Crystal	Symmetry	Case	Method	Remark	Result
gas-phase protolysis Ni(acac)2 + N2H4 → Ni(NH2NH)(acac) + Hacac	-	Hacac: acetylacetone (enol), acac: acetylacetonate	PW6B95-D3(BJ)//ωB97X-D3(BJ) (ωB97X-V for some structures)	the same calculation in ωB97M-V missed its lab check on activation energies; a ground state's spin is unsure; spin-contaminated	enthalpy change at 298 K from the separated reactants to the singlet activated complex of step 2 of 2 44.9 kJ mol⁻¹
niobium disilicide	P6₂22	0.2 atomic percent excess niobium	PBEsol + dilute-defect thermodynamics	the same calculation in r2SCAN missed its lab check on diffusion in compounds; a lower path may exist	Q_eff (Nb vacancy, ∥ c, 300 °C), formation plus migration 9.51 eV; apparent c-axis diffusion activation energy at 300 °C, Si antisite–vacancy complex mechanism, formation plus migration 15.16 eV; Q_eff for c-axis diffusion via divacancies at 300 °C, E_f + Em 8.28 eV
gas-phase DEA reaction SiH₃(NSi₂H₆) + e⁻ → SiH₂(NSi₂H₆)⁻ + H	-	-	ωB97M-V//ωB97X-D3(BJ)	not checked against measurements	0 K thermochemical limit for the reaction 2.09 eV
fcc Cu Σ17(410)[001] STGB with a solute Ti atom	-	substitutional at a Cu site 1.9 Å from the GB plane, one solute per 0.79 nm²	DFT-r2SCAN	this method missed its lab check	solute segregation energy, referenced to a substitutional site in bulk Cu (negative values favour segregation) -0.12 eV
rutile TiO2 with 2 Sc for Ti and 1 Mo for Ti in 8 formula units	-	lowest arrangement found, stress-free, space group Imm2, the ideal rutile cell's axes a ≤ b, single domain at 0 K and fixed strain	DFT (LDA)	the same calculation in r2SCAN+rVV10 missed its lab check; the cell is polar, so this may be a frozen ferroelectric's response; undoped rutile TiO2 comes out much too soft	directionally averaged static relative permittivity εr 53.7; static dielectric constant ε0 in the a direction 52.6; static dielectric tensor component εbb 52.6; static dielectric constant along c 56.0
hydroxylated SiO₂(101) in the α-cristobalite phase with 4.9 single (Q³) silanol sites per nm²	-	butanethiol adsorbed, simulation cell cross-section 1.63 nm²	rev-vdW-DF2//r²SCAN+rVV10	not checked against measurements	molecular adsorption energy (negative if bound) -0.65 eV
gaseous In(OSiH3)⁺	-	doublet, cation of: (siloxo)indium	ωB97X-D3(BJ)	-	In-O internuclear distance 1.974 Å
C2/m β-Ga₂O₃ with 1.67% Sc substitution on the Ga sublattice (6.3×10²⁰ dopants/cm³)	-	periodic supercell, dopant charge state q = 0, site next to 6 O, undoped r2SCAN cell parameters, SOC not included	TASK on r²SCAN geometries	not checked against measurements	doped-to-undoped conduction band velocity ratio at the filling level for one electron per dopant, corrected for supercell band folding 0.99; Bloch character of the unfolded conduction band at the filling level for one electron per dopant atom 98 %; projection of the conduction band onto Sc atoms at the Fermi energy for one electron per dopant atom 0.2 %; replaced-atom character of the undoped conduction band at the energy corresponding to a filling of one electron per dopant 0.9 %
amorphous multicomponent oxide with In, Ga and Zn cations in a mole ratio of 2:1:2	-	O atom (neighbours Ga at 1.85 Å (which has 4 O), Ga at 1.93 Å (5 O), In at 2.23 Å (5 O); 2.57 Å from the defect) at an O vacancy (charge 0; the missing O was bonded to 1 In, 1 Ga and 1 Zn; nearest metals Zn at 1.7 Å, In at 1.8 Å, Ga at 2.4 Å, Zn at 2.9 Å and In at 3.2 Å)	r²SCAN with half a core hole	such values missed their lab check; a learned potential made the glass	shift in the O K-edge absorption threshold with respect to the same atom without the defect -0.19 eV; shift of the intensity-weighted mean energy of the O K-edge absorption vs. the same atom with the defect absent -0.24 eV
gas-to-solid reaction forming one IrAl(s) from IrF₆(g) and 3/2 Al(CH₃)₃(g), with 1/2 AlF₃(g) and 9/2 CH₃F(g) as by-products	-	-	rev-vdW-DF2	this method missed its lab check, putting depositions too far uphill	reaction energy without zero-point or thermal corrections -7.72 eV; free energy of reaction, ΔGr, at 200 °C and a partial pressure of 1 bar for each gas -8.85 eV; free energy of reaction, ΔGr, at 300 °C and a partial pressure of 1 bar for each gas -9.12 eV; free energy of reaction, ΔGr, at 400 °C and a partial pressure of 1 bar for each gas -9.36 eV
titanium monosilicide	Pnma	unsupported (010) film with a thickness of 0.73 nm, made, 4-monolayer film, J ∥ [100], 300 K	PBEsol on rescaled r²SCAN geometries	not checked against measurements	ballistic conductance per unit width 2.30 G₀/nm; ballistic Landauer conductance per cross-sectional area G/A 0.247 ×10¹⁵ S/m²; ratio of ballistic conductance per cross-sectional area to that of the bulk 0.974; electrical conductivity normalized to the bulk value for the same constant relaxation time 0.547
4H-carborundum	P6₃mc	Hf at the C position, 4H, C(h) site, q = +2, Hf off-site in an interstitial-vacancy-like geometry	DFT-HSE06	from a small supercell, whose images affect the defect strongly	distance r(Hf–C) to the 2 nearest C atoms adjacent to Hf or to its site before relaxation 2.18 Å; spring constant for stretching between hafnium and each of the 2 closest carbon atoms adjacent to it or to its initial position 10.9 eV/Å²; d(Hf–Si) for the nearest Si atom among the neighbours of Hf and of its original site 2.29 Å; Hf–Si stretching force constant for the nearest Si among the neighbors of Hf and of its initial site 19.7 eV/Å²; length of each of the 2nd through 3rd shortest Hf–Si contacts, counting neighbors of Hf and of its unrelaxed position 2.39 Å; longitudinal force constant between Hf and each of the 2nd to 3rd nearest Si atoms neighboring it or its starting site 15.5 eV/Å²
gaseous CI	-	name: iodomethylidyne radical	ωB97M-V//ωB97X-D3(BJ)	not checked against measurements	IP_vert 8.71 eV; VEA 1.49 eV; electron affinity E(optimized neutral) − E(optimized anion) 1.76 eV; VDE of the anion 2.03 eV
gas-phase reaction PMe2(NEt2) → PMe2 + NEt2	-	-	a collision-limit estimate on ωB97M-V//PBE0-D3(BJ)	not checked against measurements	maximum possible log10 k∞ at 200 °C, k∞ in s⁻¹ -12.1; maximum possible log10 k∞ at 300 °C, k∞ in s⁻¹ -6.6; maximum possible log10 k∞ at 400 °C, k∞ in s⁻¹ -2.7
OH-terminated amorphous HfO₂ (6.7 nm⁻² initially) after OH-to-Br exchange of 1.7 nm⁻²	-	1.20 nm^2 surface supercell	rev-vdW-DF2//r²SCAN+rVV10	a rebuilt layer, which a real surface needn't reach; one patch of a glass that a learned potential made	change in vacuum level on surface modification, aligned to the potential in the slab interior 0.96 eV
gas-phase reaction WCl5(py) → WCl5 + pyridine	-	py: pyridine	PBE0-D3(BJ)	this method missed its lab check; spin-orbit coupling is treated only roughly	ΔH_diss(298 K) of the bond 121.0 kJ mol⁻¹; ΔS_rxn at 298 K and 1 bar 172 J/(mol K)
amorphous Ga2O3	-	Ga atom (bonded to 5 O at 1.88 to 2.17 Å), defect-free, quenched sample 3	r²SCAN with semicore states	such values missed their lab check; a learned potential made the glass	⁷¹Ga quadrupolar coupling constant C_Q 15.4 MHz
indium zinc oxide (amorphous, 5 In per 1 Zn)	-	O atom (neighbours Zn at 2.05 Å (which has 5 O), In at 2.17 Å (4 O), In at 2.22 Å (4 O), In at 2.23 Å (5 O); 1.99 Å from the defect) at an O vacancy (charge +1; the missing O was bonded to 2 In and 1 Zn; nearest metals In at 1.6 Å, Zn at 2.1 Å, In at 2.5 Å, In at 2.6 Å and Zn at 2.7 Å)	DFT-r2SCAN	not checked against measurements; a learned potential made the glass; it may ionize in a larger cell; this form is never the stable one in HSE06	¹⁷O isotropic hfcc -88.0 MHz; ¹⁷O HFC tensor principal value of least magnitude -72.0 MHz; principal ¹⁷O HFCC (middle in magnitude) -73.0 MHz; principal ¹⁷O HFCC (largest in magnitude) -118 MHz
cleavage of the Si–Ge bond by aqueous HF₂⁻ in the SiHF₂-GeH₃ cluster model of SiGe	-	with 3 extra explicit water molecules and 1 M etchant, via an associative route	r²SCAN-D4/SMD//B3LYP-D4	this method missed its lab check; the change with temperature is unreliable; ωB97M-V's barriers for Ge and SiGe are far above those from measured etch rates	log10(k_Eyring/s⁻¹) per bond at 80 °C with 1 mol/L etchant 7.5
N_O in amorphous In-Ga-Zn-O (In:Ga:Zn = 1:3:2)	-	O site with d(O–Ga) = 1.82 Å and d(O–Zn) = 1.99, 2.00, 2.02 Å in the defect-free cell, εF at CBM, μ = ½E(N₂) and ½E(O₂)	DD-PBE0	a learned potential made the glass; not checked against measurements, and a related check on crystals missed; a single hole may be bound too weakly; one site in one model	E_form, charge state 0 5.12 eV
amorphous Si3N4 with 4.3 NH2 and 4.3 NH per nm²	-	reaction [C5H7O2]* + Ru(EtCp)2 → EtCp* + [C5H7O2]Ru(EtCp) (Ru(EtCp)2 = bis(ethylcyclopentadienyl)ruthenium) at a full inhibitor layer of acetylacetone (enol) (bound by Hacac + NH2* → C5H7O2* + NH3; 3.4 per nm²), less one molecule per cell,, 1.16 nm² cell, gas at 10 Pa	transition-state theory on r²SCAN+rVV10	not checked against measurements; from a constrained structure, not a true saddle; its edge-sharing tetrahedra may be unusually reactive; one patch of a glass that a learned potential made; the final products' energy is unknown; the slab has a lower form; with estimated vibrations	log10(net TOF / s⁻¹) at 150 °C, without competing reactions -70.2; log10(net TOF / s⁻¹) at 250 °C, without competing reactions -57.1; log10(net TOF / s⁻¹) at 350 °C, without competing reactions -48.1
one Mo atom on suspended single-layer 1H-MoS₂ with two vertically aligned S vacancies, one per face	-	-	r²SCAN+rVV10	this method missed its lab check	E_bind at the most favourable binding site, free-atom reference, positive when bound 3.54 eV; saddle-point energy for permeation relative to the free atom -0.85 eV; relative energy of the deepest site (zero: Mo atom in its bulk) 2.45 eV; energy relative to bulk Mo at the transition state for passing through 5.14 eV; energy at the most stable site relative to an adatom on the pristine sheet -2.36 eV; saddle-point energy for permeation through the sheet, relative to an adatom on the pristine sheet 0.33 eV
gallium zinc oxide (amorphous, 1 Ga per 5 Zn)	-	Zn atom (with a share of the trapped electrons; neighbours O at 1.99, 1.99 and 2.04 Å; nearest metal Ga at 2.41 Å; 4.89 Å from the defect) at an O vacancy holding one H (charge -1; as H on metal; the missing O was bonded to 1 Ga and 2 Zn; nearest metals Zn at 1.8 Å, Zn at 2.1 Å, Zn at 2.7 Å, Zn at 2.7 Å and Ga at 2.9 Å)	LAK ΔSCF on r²SCAN geometries	not checked against measurements; a learned potential made the glass; metals trap two of the electrons, and in HSE06 such forms are almost never as stable as charge +1; without the cell's charged background, about 0.2 eV higher per unit of positive charge	core-electron binding energy shift ΔCEBE of Zn 2p from the Zn mean in the defect-free film 0.01 eV
pristine (100) surface of TiN	-	reaction Ru(EtCp)2 → C14H17Ru* + H* (by C-H scission, with the H going to the surface's N; Ru(EtCp)2 = bis(ethylcyclopentadienyl)ruthenium), simulation cell cross-section 1.16 nm²	optB88-vdW//r²SCAN+rVV10	r2SCAN+rVV10 missed its lab check on barriers; crowded by its periodic images; its electronic state is in doubt	barrier height measured from the adsorbed state 1.06 eV